{"formula": "the aqueous oxidation of the Ge-Si bond of GeF3-SiH3 (a cluster model of SiGe) by H2O2", "case": "3 further explicit waters, etchant at 1 mol/L, multistep oxidation", "xc": "ωB97M-V/SMD//B3LYP-D4", "remark": "this method missed its lab check; another path, with a much lower barrier, may be taken instead; ωB97M-V's barriers for Ge and SiGe are far above those from measured etch rates", "electronic part (gas phase) of the Gibbs activation barrier at 25 °C [kJ mol⁻¹]": 118.1, "continuum solvation correction ΔΔG_solv to the free-energy barrier at 25 °C [kJ mol⁻¹]": -40.2, "ΔZPE‡ at 25 °C [kJ mol⁻¹]": -8.3, "finite-temperature enthalpy correction to the Gibbs free energy barrier (without ZPVE) at 25 °C [kJ mol⁻¹]": 1.2, "−TΔS contribution to ΔG‡ at 25 °C [kJ mol⁻¹]": -3.8}
{"formula": "oxidation of the Si–Ge bond in the SiGe cluster model Si(GeH₃)₂F-GeH₃ by HO₂⁻ in water", "case": "3 extra explicit H2O, [etchant] = 1 M, multistep oxidation pathway", "xc": "ωB97M-V/SMD//B3LYP-D4", "remark": "this method missed its lab check; rough, as its top isn't a saddle; ωB97M-V's barriers for Ge and SiGe are far above those from measured etch rates", "electronic part (gas phase) of the Gibbs activation barrier at 25 °C [kJ mol⁻¹]": 110.6, "continuum solvation correction ΔΔG_solv to the free-energy barrier at 25 °C [kJ mol⁻¹]": -57.3, "ΔZPE‡ at 25 °C [kJ mol⁻¹]": -8.7, "finite-temperature enthalpy correction to the Gibbs free energy barrier (without ZPVE) at 25 °C [kJ mol⁻¹]": 1.1, "−TΔS contribution to ΔG‡ at 25 °C [kJ mol⁻¹]": -2.3}
{"formula": "oxidation of the Si-Si bond in the SiGe cluster model SiH₂(OH)-Si(GeH₃)₃ by aqueous H₂O₂", "case": "3 extra explicit H2O, [etchant] = 1 M, multistep oxidation pathway", "xc": "ωB97M-V/SMD//B3LYP-D4", "remark": "this method missed its lab check", "electronic part (gas phase) of the Gibbs activation barrier at 25 °C [kJ mol⁻¹]": -12.4, "continuum solvation correction ΔΔG_solv to the free-energy barrier at 25 °C [kJ mol⁻¹]": 49.0, "ΔZPE‡ at 25 °C [kJ mol⁻¹]": 3.0, "finite-temperature enthalpy correction to the Gibbs free energy barrier (without ZPVE) at 25 °C [kJ mol⁻¹]": -1.6, "−TΔS contribution to ΔG‡ at 25 °C [kJ mol⁻¹]": 59.8}
{"formula": "the aqueous cleavage of the Si-Si bond of Si(SiH3)F2-SiH3 (a cluster model of silicon) by two HF", "case": "3 further explicit waters, etchant at 1 mol/L, its parts already together, associative path", "xc": "ωB97M-V/SMD//B3LYP-D4", "remark": "this method missed its lab check", "electronic part (gas phase) of the Gibbs activation barrier at 25 °C [kJ mol⁻¹]": 64.0, "continuum solvation correction ΔΔG_solv to the free-energy barrier at 25 °C [kJ mol⁻¹]": -27.5, "ΔZPE‡ at 25 °C [kJ mol⁻¹]": -0.1, "finite-temperature enthalpy correction to the Gibbs free energy barrier (without ZPVE) at 25 °C [kJ mol⁻¹]": 0.0, "−TΔS contribution to ΔG‡ at 25 °C [kJ mol⁻¹]": 53.2}
{"formula": "Nb–O bond cleavage in NbO(OH)₂-ONbO(OH)₂ (a cluster model of Nb₂O₅) by H₂O₂ in aqueous solution with the reagent's O–O bond left intact", "case": "microsolvated by 3 extra waters, 1 mol/L etchant, metal binds the entering ligand first", "xc": "ωB97M-V/SMD//B3LYP-D4", "remark": "this method missed its lab check; the metal has fewer neighbors than in many solids, so may react far more easily than its film; the metal may hold too few waters; ωB97M-V's barriers on metals are below measured ones; forms with a further bridge, which can be much lower, were left out", "electronic part (gas phase) of the Gibbs activation barrier at 25 °C [kJ mol⁻¹]": 12.1, "continuum solvation correction ΔΔG_solv to the free-energy barrier at 25 °C [kJ mol⁻¹]": 7.0, "ΔZPE‡ at 25 °C [kJ mol⁻¹]": -10.7, "finite-temperature enthalpy correction to the Gibbs free energy barrier (without ZPVE) at 25 °C [kJ mol⁻¹]": -0.5, "−TΔS contribution to ΔG‡ at 25 °C [kJ mol⁻¹]": 0.4}
{"formula": "aqueous-phase Hf–N bond scission by F⁻ in the model cluster Hf(OH)₃-NHHf(OH)₃ for the oxidised surface of hafnium nitride", "case": "microsolvated by 3 extra waters, 1 mol/L etchant, metal binds the entering ligand first", "xc": "ωB97M-V/SMD//B3LYP-D4", "remark": "this method missed its lab check; the metal has fewer neighbors than in many solids, so may react far more easily than its film; the metal may hold too few waters; ωB97M-V's barriers on metals are below measured ones; forms with a further bridge, which can be much lower, were left out", "electronic part (gas phase) of the Gibbs activation barrier at 25 °C [kJ mol⁻¹]": 65.2, "continuum solvation correction ΔΔG_solv to the free-energy barrier at 25 °C [kJ mol⁻¹]": 15.5, "ΔZPE‡ at 25 °C [kJ mol⁻¹]": 4.4, "finite-temperature enthalpy correction to the Gibbs free energy barrier (without ZPVE) at 25 °C [kJ mol⁻¹]": -2.9, "−TΔS contribution to ΔG‡ at 25 °C [kJ mol⁻¹]": 4.8}
{"formula": "breaking of the Si-N bond by NH₂O⁻(aq) in SiN_x modeled as the cluster SiF₃-N(SiH₃)₂", "case": "extra explicit waters: 3, etchant: 1 M, mechanism: associative", "xc": "ωB97M-V/SMD//B3LYP-D4", "remark": "this method missed its lab check; rough, as its top isn't a saddle; ωB97M-V's Si-N barriers are far below those from measured etch rates", "electronic part (gas phase) of the Gibbs activation barrier at 25 °C [kJ mol⁻¹]": 871.7, "continuum solvation correction ΔΔG_solv to the free-energy barrier at 25 °C [kJ mol⁻¹]": -629.8, "ΔZPE‡ at 25 °C [kJ mol⁻¹]": -3.4, "finite-temperature enthalpy correction to the Gibbs free energy barrier (without ZPVE) at 25 °C [kJ mol⁻¹]": 12.4, "−TΔS contribution to ΔG‡ at 25 °C [kJ mol⁻¹]": 22.9}
{"formula": "V–O bond cleavage in VO(OH)₂-OVO(OH)₂ (a cluster model of V₂O₅) by OH⁻ in aqueous solution", "case": "with 3 extra water molecules treated explicitly, 1 mol L⁻¹ etchant, via hydrolysis", "xc": "ωB97M-V/SMD//B3LYP-D4", "remark": "this method missed its lab check; the metal has fewer neighbors than in many solids, so may react far more easily than its film; the metal may hold too few waters; ωB97M-V's barriers on metals are below measured ones; forms with a further bridge, which can be much lower, were left out", "electronic part (gas phase) of the Gibbs activation barrier at 25 °C [kJ mol⁻¹]": 54.4, "continuum solvation correction ΔΔG_solv to the free-energy barrier at 25 °C [kJ mol⁻¹]": -3.3, "ΔZPE‡ at 25 °C [kJ mol⁻¹]": -7.0, "finite-temperature enthalpy correction to the Gibbs free energy barrier (without ZPVE) at 25 °C [kJ mol⁻¹]": 1.4, "−TΔS contribution to ΔG‡ at 25 °C [kJ mol⁻¹]": -5.5}
{"formula": "oxidation of the Ge-Ge bond in the SiGe cluster model Ge(GeH₃)(SiH₃)(OH)-GeH₃ by aqueous H₂O₂", "case": "3 extra explicit H2O, [etchant] = 1 M, multistep oxidation pathway", "xc": "ωB97M-V/SMD//B3LYP-D4", "remark": "this method missed its lab check; ωB97M-V's barriers for Ge and SiGe are far above those from measured etch rates", "electronic part (gas phase) of the Gibbs activation barrier at 25 °C [kJ mol⁻¹]": 38.3, "continuum solvation correction ΔΔG_solv to the free-energy barrier at 25 °C [kJ mol⁻¹]": 55.6, "ΔZPE‡ at 25 °C [kJ mol⁻¹]": -0.8, "finite-temperature enthalpy correction to the Gibbs free energy barrier (without ZPVE) at 25 °C [kJ mol⁻¹]": -3.3, "−TΔS contribution to ΔG‡ at 25 °C [kJ mol⁻¹]": 62.7}
{"formula": "aqueous cleavage of the Zn-O bond of Zn(OH)(H2O)2-OSn(OH)3 (a cluster model of an oxide of In, Ga, Zn or Sn, such as IGZO or ITO) by oxalic acid", "case": "microsolvated by 3 extra waters, 1 mol/L etchant, metal binds the entering ligand first", "xc": "ωB97M-V/SMD//B3LYP-D4", "remark": "this method missed its lab check; the vibrations don't confirm a saddle; the metal has fewer neighbors than in many solids, so may react far more easily than its film; the metal may hold too few waters; ωB97M-V's barriers on metals are below measured ones; forms with a further bridge, which can be much lower, were left out", "electronic part (gas phase) of the Gibbs activation barrier at 25 °C [kJ mol⁻¹]": 138.5, "continuum solvation correction ΔΔG_solv to the free-energy barrier at 25 °C [kJ mol⁻¹]": -86.6, "ΔZPE‡ at 25 °C [kJ mol⁻¹]": -2.4, "finite-temperature enthalpy correction to the Gibbs free energy barrier (without ZPVE) at 25 °C [kJ mol⁻¹]": -2.2, "−TΔS contribution to ΔG‡ at 25 °C [kJ mol⁻¹]": 2.6}
{"formula": "oxidation of the Ge-Ge bond in the SiGe cluster model GeH(SiH₃)₂-GeH₃ by aqueous H₂O₂", "case": "single-step oxidation in 1 M etchant, 3 extra water molecules treated explicitly", "xc": "ωB97M-V/SMD//B3LYP-D4", "remark": "this method missed its lab check; B3LYP-D4 and ωB97M-V disagree, so the saddle may be misplaced; probably too high, as this functional overestimates saddles with a long O-O bond; ωB97M-V's barriers for Ge and SiGe are far above those from measured etch rates", "electronic part (gas phase) of the Gibbs activation barrier at 25 °C [kJ mol⁻¹]": 74.7, "continuum solvation correction ΔΔG_solv to the free-energy barrier at 25 °C [kJ mol⁻¹]": 60.6, "ΔZPE‡ at 25 °C [kJ mol⁻¹]": -3.0, "finite-temperature enthalpy correction to the Gibbs free energy barrier (without ZPVE) at 25 °C [kJ mol⁻¹]": 1.2, "−TΔS contribution to ΔG‡ at 25 °C [kJ mol⁻¹]": 50.9}
{"formula": "the aqueous cleavage of the B-N bond of B(OH)2-NHB(NH2)2 (a cluster model of boron nitride) by water (helped by H3PO4)", "case": "3 further explicit waters, etchant at 1 mol/L, associative path", "xc": "ωB97M-V/SMD//B3LYP-D4", "remark": "this method missed its lab check", "electronic part (gas phase) of the Gibbs activation barrier at 25 °C [kJ mol⁻¹]": 48.0, "continuum solvation correction ΔΔG_solv to the free-energy barrier at 25 °C [kJ mol⁻¹]": -4.2, "ΔZPE‡ at 25 °C [kJ mol⁻¹]": -1.4, "finite-temperature enthalpy correction to the Gibbs free energy barrier (without ZPVE) at 25 °C [kJ mol⁻¹]": -1.9, "−TΔS contribution to ΔG‡ at 25 °C [kJ mol⁻¹]": 4.5}
{"formula": "Si–Si bond-breaking reaction of F⁻ with Si(GeH₃)₂(OH)-SiH₃, a cluster model for SiGe, in water", "case": "extra explicit waters: 3, etchant: 1 M, mechanism: associative", "xc": "ωB97M-V/SMD//B3LYP-D4", "remark": "this method missed its lab check", "electronic part (gas phase) of the Gibbs activation barrier at 25 °C [kJ mol⁻¹]": -82.7, "continuum solvation correction ΔΔG_solv to the free-energy barrier at 25 °C [kJ mol⁻¹]": 89.1, "ΔZPE‡ at 25 °C [kJ mol⁻¹]": 4.5, "finite-temperature enthalpy correction to the Gibbs free energy barrier (without ZPVE) at 25 °C [kJ mol⁻¹]": -1.1, "−TΔS contribution to ΔG‡ at 25 °C [kJ mol⁻¹]": 57.2}
{"formula": "the aqueous cleavage of the Si-O bond of Si(OH)2-O in the ring Si(OH)2O(SiH2O) (a cluster model of strained SiO2) by H3PO4", "case": "3 further explicit waters, etchant at 1 mol/L, associative path", "xc": "ωB97M-V/SMD//B3LYP-D4", "remark": "this method missed its lab check", "electronic part (gas phase) of the Gibbs activation barrier at 25 °C [kJ mol⁻¹]": 87.1, "continuum solvation correction ΔΔG_solv to the free-energy barrier at 25 °C [kJ mol⁻¹]": -60.3, "ΔZPE‡ at 25 °C [kJ mol⁻¹]": -3.1, "finite-temperature enthalpy correction to the Gibbs free energy barrier (without ZPVE) at 25 °C [kJ mol⁻¹]": -1.3, "−TΔS contribution to ΔG‡ at 25 °C [kJ mol⁻¹]": 3.2}
{"formula": "water-induced Ge–H bond scission in the GeH(GeH₃)(OH)–H cluster model of Ge in aqueous media", "case": "extra explicit H2O: 3, medium: pure water, mechanism: direct with no adduct", "xc": "ωB97M-V/SMD//B3LYP-D4", "remark": "this method missed its lab check; ωB97M-V's barriers for Ge and SiGe are far above those from measured etch rates", "electronic part (gas phase) of the Gibbs activation barrier at 25 °C [kJ mol⁻¹]": 149.3, "continuum solvation correction ΔΔG_solv to the free-energy barrier at 25 °C [kJ mol⁻¹]": -21.6, "ΔZPE‡ at 25 °C [kJ mol⁻¹]": -8.1, "finite-temperature enthalpy correction to the Gibbs free energy barrier (without ZPVE) at 25 °C [kJ mol⁻¹]": -1.2, "−TΔS contribution to ΔG‡ at 25 °C [kJ mol⁻¹]": 44.9}
{"formula": "neutral hydrolysis of the Ge–N bond of Ge(OH)₃-NH₂ (a model cluster for the oxidized germanium nitride surface) in water", "case": "model with 3 extra explicit waters, reacting associatively in pure water", "xc": "ωB97M-V/SMD//B3LYP-D4", "remark": "this method missed its lab check", "electronic part (gas phase) of the Gibbs activation barrier at 25 °C [kJ mol⁻¹]": -8.2, "continuum solvation correction ΔΔG_solv to the free-energy barrier at 25 °C [kJ mol⁻¹]": -0.1, "ΔZPE‡ at 25 °C [kJ mol⁻¹]": 6.0, "finite-temperature enthalpy correction to the Gibbs free energy barrier (without ZPVE) at 25 °C [kJ mol⁻¹]": -4.4, "−TΔS contribution to ΔG‡ at 25 °C [kJ mol⁻¹]": 51.5}
{"formula": "Si–Ge bond cleavage in Si(GeH₃)(OH)₂-GeH₃ (a cluster model of SiGe) by H₂F₃⁻ in aqueous solution", "case": "extra explicit waters: 3, etchant: 1 M, mechanism: associative", "xc": "ωB97M-V/SMD//B3LYP-D4", "remark": "this method missed its lab check; ωB97M-V's barriers for Ge and SiGe are far above those from measured etch rates", "electronic part (gas phase) of the Gibbs activation barrier at 25 °C [kJ mol⁻¹]": -64.7, "continuum solvation correction ΔΔG_solv to the free-energy barrier at 25 °C [kJ mol⁻¹]": 47.3, "ΔZPE‡ at 25 °C [kJ mol⁻¹]": 7.7, "finite-temperature enthalpy correction to the Gibbs free energy barrier (without ZPVE) at 25 °C [kJ mol⁻¹]": 1.7, "−TΔS contribution to ΔG‡ at 25 °C [kJ mol⁻¹]": 51.6}
{"formula": "Si–Ge bond cleavage in Si(GeH₃)(OH)₂-GeH₃ (a cluster model of SiGe) by OH⁻ in aqueous solution", "case": "extra explicit waters: 3, etchant: 1 M, mechanism: associative", "xc": "ωB97M-V/SMD//B3LYP-D4", "remark": "this method missed its lab check; ωB97M-V's barriers for Ge and SiGe are far above those from measured etch rates", "electronic part (gas phase) of the Gibbs activation barrier at 25 °C [kJ mol⁻¹]": 42.0, "continuum solvation correction ΔΔG_solv to the free-energy barrier at 25 °C [kJ mol⁻¹]": 7.9, "ΔZPE‡ at 25 °C [kJ mol⁻¹]": -3.9, "finite-temperature enthalpy correction to the Gibbs free energy barrier (without ZPVE) at 25 °C [kJ mol⁻¹]": -2.7, "−TΔS contribution to ΔG‡ at 25 °C [kJ mol⁻¹]": 5.9}
{"formula": "breaking of the Si-Ge bond in a cluster model of SiGe, SiH(GeH₃)F-GeH₃, on reaction with HF in the aqueous phase", "case": "extra explicit waters: 3, etchant: 1 M, mechanism: associative", "xc": "ωB97M-V/SMD//B3LYP-D4", "remark": "this method missed its lab check; ωB97M-V's barriers for Ge and SiGe are far above those from measured etch rates", "electronic part (gas phase) of the Gibbs activation barrier at 25 °C [kJ mol⁻¹]": 102.8, "continuum solvation correction ΔΔG_solv to the free-energy barrier at 25 °C [kJ mol⁻¹]": -75.2, "ΔZPE‡ at 25 °C [kJ mol⁻¹]": 2.4, "finite-temperature enthalpy correction to the Gibbs free energy barrier (without ZPVE) at 25 °C [kJ mol⁻¹]": 2.1, "−TΔS contribution to ΔG‡ at 25 °C [kJ mol⁻¹]": 46.5}
{"formula": "aqueous Si–N bond cleavage in Si(NH₂)₃-N(SiH₃)₂ (Si3N4 cluster model) by H2O with the assistance of H₃PO₄", "case": "extra explicit waters: 3, etchant: 1 M, mechanism: associative", "xc": "ωB97M-V/SMD//B3LYP-D4", "remark": "this method missed its lab check; probably overstates the barrier, as another protonated group would leave first; ωB97M-V's Si-N barriers are far below those from measured etch rates", "electronic part (gas phase) of the Gibbs activation barrier at 25 °C [kJ mol⁻¹]": 201.5, "continuum solvation correction ΔΔG_solv to the free-energy barrier at 25 °C [kJ mol⁻¹]": -94.7, "ΔZPE‡ at 25 °C [kJ mol⁻¹]": -6.3, "finite-temperature enthalpy correction to the Gibbs free energy barrier (without ZPVE) at 25 °C [kJ mol⁻¹]": 1.1, "−TΔS contribution to ΔG‡ at 25 °C [kJ mol⁻¹]": -5.9}
{"formula": "aqueous oxidation of the Si-H bond of Si(SiH3)(CH3)(OH)-H (a cluster model of silicon with carbon) by H2O2", "case": "3 extra explicit H2O, [etchant] = 1 M, multistep oxidation pathway", "xc": "ωB97M-V/SMD//B3LYP-D4", "remark": "this method missed its lab check", "electronic part (gas phase) of the Gibbs activation barrier at 25 °C [kJ mol⁻¹]": 15.4, "continuum solvation correction ΔΔG_solv to the free-energy barrier at 25 °C [kJ mol⁻¹]": 51.7, "ΔZPE‡ at 25 °C [kJ mol⁻¹]": -1.0, "finite-temperature enthalpy correction to the Gibbs free energy barrier (without ZPVE) at 25 °C [kJ mol⁻¹]": -3.8, "−TΔS contribution to ΔG‡ at 25 °C [kJ mol⁻¹]": 58.9}
{"formula": "aqueous cleavage of the In-O bond of [In(OH)3-OSi(OH)3]⁻ (a cluster model of a silicate of In) by acid hydrolysis with H3O⁺", "case": "with 3 extra water molecules treated explicitly, 1 mol L⁻¹ etchant, via hydrolysis", "xc": "ωB97M-V/SMD//B3LYP-D4", "remark": "this method missed its lab check; the metal has fewer neighbors than in many solids, so may react far more easily than its film; the metal may hold too few waters; ωB97M-V's barriers on metals are below measured ones; forms with a further bridge, which can be much lower, were left out", "electronic part (gas phase) of the Gibbs activation barrier at 25 °C [kJ mol⁻¹]": 73.1, "continuum solvation correction ΔΔG_solv to the free-energy barrier at 25 °C [kJ mol⁻¹]": -35.4, "ΔZPE‡ at 25 °C [kJ mol⁻¹]": -1.5, "finite-temperature enthalpy correction to the Gibbs free energy barrier (without ZPVE) at 25 °C [kJ mol⁻¹]": -3.3, "−TΔS contribution to ΔG‡ at 25 °C [kJ mol⁻¹]": 6.1}
{"formula": "aqueous cleavage of the Si-O bond of Si(OSi(OH)3)2F-OSi(OH)3 (a cluster model of SiO2) by HF2⁻", "case": "extra explicit waters: 3, etchant: 1 M, mechanism: associative", "xc": "ωB97M-V/SMD//B3LYP-D4", "remark": "this method missed its lab check", "electronic part (gas phase) of the Gibbs activation barrier at 25 °C [kJ mol⁻¹]": 81.2, "continuum solvation correction ΔΔG_solv to the free-energy barrier at 25 °C [kJ mol⁻¹]": -36.4, "ΔZPE‡ at 25 °C [kJ mol⁻¹]": 0.7, "finite-temperature enthalpy correction to the Gibbs free energy barrier (without ZPVE) at 25 °C [kJ mol⁻¹]": -4.8, "−TΔS contribution to ΔG‡ at 25 °C [kJ mol⁻¹]": 11.4}
{"formula": "the aqueous cleavage of the Si-H bond of SiH-H on an edge of a ten-atom cage cut from silicon and capped with H, as on a (100) face (a cluster model of silicon) by OH⁻", "case": "3 further explicit waters, etchant at 1 mol/L, associative path", "xc": "ωB97M-V/SMD//B3LYP-D4", "remark": "this method missed its lab check", "electronic part (gas phase) of the Gibbs activation barrier at 25 °C [kJ mol⁻¹]": -75.3, "continuum solvation correction ΔΔG_solv to the free-energy barrier at 25 °C [kJ mol⁻¹]": 75.7, "ΔZPE‡ at 25 °C [kJ mol⁻¹]": 6.1, "finite-temperature enthalpy correction to the Gibbs free energy barrier (without ZPVE) at 25 °C [kJ mol⁻¹]": -2.4, "−TΔS contribution to ΔG‡ at 25 °C [kJ mol⁻¹]": 60.6}
{"formula": "the aqueous cleavage of the Si-O bond of Si(OSiH3)2(OH)-OSiH3 (a cluster model of SiO2) by H2PO4⁻", "case": "3 further explicit waters, etchant at 1 mol/L, associative path", "xc": "ωB97M-V/SMD//B3LYP-D4", "remark": "this method missed its lab check", "electronic part (gas phase) of the Gibbs activation barrier at 25 °C [kJ mol⁻¹]": -133.1, "continuum solvation correction ΔΔG_solv to the free-energy barrier at 25 °C [kJ mol⁻¹]": 121.3, "ΔZPE‡ at 25 °C [kJ mol⁻¹]": 4.4, "finite-temperature enthalpy correction to the Gibbs free energy barrier (without ZPVE) at 25 °C [kJ mol⁻¹]": -4.9, "−TΔS contribution to ΔG‡ at 25 °C [kJ mol⁻¹]": 70.4}
{"formula": "reaction in which HF, acting with HCl, splits the Si–O bond of Si(OSiH₃)₂(CH₃)–OSiH₃ (a cluster model of a low-dielectric-constant organosilicate) in water", "case": "with 3 extra water molecules treated explicitly, 1 mol L⁻¹ preassembled etchant, via an associative pathway", "xc": "ωB97M-V/SMD//B3LYP-D4", "remark": "this method missed its lab check", "electronic part (gas phase) of the Gibbs activation barrier at 25 °C [kJ mol⁻¹]": -3.8, "continuum solvation correction ΔΔG_solv to the free-energy barrier at 25 °C [kJ mol⁻¹]": 8.9, "ΔZPE‡ at 25 °C [kJ mol⁻¹]": 12.0, "finite-temperature enthalpy correction to the Gibbs free energy barrier (without ZPVE) at 25 °C [kJ mol⁻¹]": -1.3, "−TΔS contribution to ΔG‡ at 25 °C [kJ mol⁻¹]": 59.5}
{"formula": "aq. H₂O₂ oxidation of In(OH)₂(H₂O)-NH₂ (In-N bond, InN cluster model)", "case": "3 extra explicit H2O, [etchant] = 1 M, multistep oxidation pathway", "xc": "ωB97M-V/SMD//B3LYP-D4", "remark": "this method missed its lab check; probably too high, as this functional overestimates saddles with a long O-O bond; the metal has fewer neighbors than in many solids, so may react far more easily than its film; the metal may hold too few waters; ωB97M-V's barriers on metals are below measured ones", "electronic part (gas phase) of the Gibbs activation barrier at 25 °C [kJ mol⁻¹]": 133.3, "continuum solvation correction ΔΔG_solv to the free-energy barrier at 25 °C [kJ mol⁻¹]": 20.0, "ΔZPE‡ at 25 °C [kJ mol⁻¹]": -9.1, "finite-temperature enthalpy correction to the Gibbs free energy barrier (without ZPVE) at 25 °C [kJ mol⁻¹]": 1.3, "−TΔS contribution to ΔG‡ at 25 °C [kJ mol⁻¹]": -3.2}
{"formula": "Si–O bond hydrolysis of Si(CH₃)₃-OSi(CH₃)₃ in water", "case": "extra explicit H2O: 3, medium: pure water, mechanism: direct with no adduct", "xc": "ωB97M-V/SMD//B3LYP-D4", "remark": "this method missed its lab check", "electronic part (gas phase) of the Gibbs activation barrier at 25 °C [kJ mol⁻¹]": 134.2, "continuum solvation correction ΔΔG_solv to the free-energy barrier at 25 °C [kJ mol⁻¹]": -24.6, "ΔZPE‡ at 25 °C [kJ mol⁻¹]": 1.2, "finite-temperature enthalpy correction to the Gibbs free energy barrier (without ZPVE) at 25 °C [kJ mol⁻¹]": -5.7, "−TΔS contribution to ΔG‡ at 25 °C [kJ mol⁻¹]": 57.7}
{"formula": "wet-etch step in which HF and H₃O⁺ in water jointly break the B-O bond of the B₂O₃ cluster model B(OH)₂-OB(OH)₂", "case": "with 3 extra water molecules treated explicitly, 1 mol L⁻¹ preassembled etchant, via an associative pathway", "xc": "ωB97M-V/SMD//B3LYP-D4", "remark": "this method missed its lab check", "electronic part (gas phase) of the Gibbs activation barrier at 25 °C [kJ mol⁻¹]": -31.6, "continuum solvation correction ΔΔG_solv to the free-energy barrier at 25 °C [kJ mol⁻¹]": 22.4, "ΔZPE‡ at 25 °C [kJ mol⁻¹]": 4.5, "finite-temperature enthalpy correction to the Gibbs free energy barrier (without ZPVE) at 25 °C [kJ mol⁻¹]": -1.0, "−TΔS contribution to ΔG‡ at 25 °C [kJ mol⁻¹]": 55.9}
{"formula": "oxidation of the Ge–Si bond in the SiGe cluster model GeH₂(SiH₃)-SiH₃ by HO₂⁻ in water", "case": "1 further explicit water, etchant at 1 mol/L, multistep oxidation", "xc": "ωB97M-V/SMD//B3LYP-D4", "remark": "this method missed its lab check; with so few waters the separated reactants lie too high, so the etchant seems too reactive; ωB97M-V's barriers for Ge and SiGe are far above those from measured etch rates", "electronic part (gas phase) of the Gibbs activation barrier at 25 °C [kJ mol⁻¹]": 32.2, "continuum solvation correction ΔΔG_solv to the free-energy barrier at 25 °C [kJ mol⁻¹]": 2.8, "ΔZPE‡ at 25 °C [kJ mol⁻¹]": -4.2, "finite-temperature enthalpy correction to the Gibbs free energy barrier (without ZPVE) at 25 °C [kJ mol⁻¹]": -1.6, "−TΔS contribution to ΔG‡ at 25 °C [kJ mol⁻¹]": 5.1}
{"formula": "aqueous cleavage of the Ge-Cl bond of Ge(OH)3-Cl by HF with H3O⁺", "case": "with 3 extra water molecules treated explicitly, 1 mol L⁻¹ preassembled etchant, via an associative pathway", "xc": "ωB97M-V/SMD//B3LYP-D4", "remark": "this method missed its lab check", "electronic part (gas phase) of the Gibbs activation barrier at 25 °C [kJ mol⁻¹]": 6.5, "continuum solvation correction ΔΔG_solv to the free-energy barrier at 25 °C [kJ mol⁻¹]": -44.9, "ΔZPE‡ at 25 °C [kJ mol⁻¹]": 24.4, "finite-temperature enthalpy correction to the Gibbs free energy barrier (without ZPVE) at 25 °C [kJ mol⁻¹]": -3.4, "−TΔS contribution to ΔG‡ at 25 °C [kJ mol⁻¹]": 60.7}
{"formula": "aqueous oxidation of the Si-H bond of SiH(SiH3)2-H (a cluster model of silicon) by H2O2 with F⁻", "case": "3 extra explicit H2O, preassociated etchant at 1 mol/L, multistep oxidation", "xc": "ωB97M-V/SMD//B3LYP-D4", "remark": "this method missed its lab check", "electronic part (gas phase) of the Gibbs activation barrier at 25 °C [kJ mol⁻¹]": 45.9, "continuum solvation correction ΔΔG_solv to the free-energy barrier at 25 °C [kJ mol⁻¹]": 42.1, "ΔZPE‡ at 25 °C [kJ mol⁻¹]": -6.2, "finite-temperature enthalpy correction to the Gibbs free energy barrier (without ZPVE) at 25 °C [kJ mol⁻¹]": 4.1, "−TΔS contribution to ΔG‡ at 25 °C [kJ mol⁻¹]": 39.6}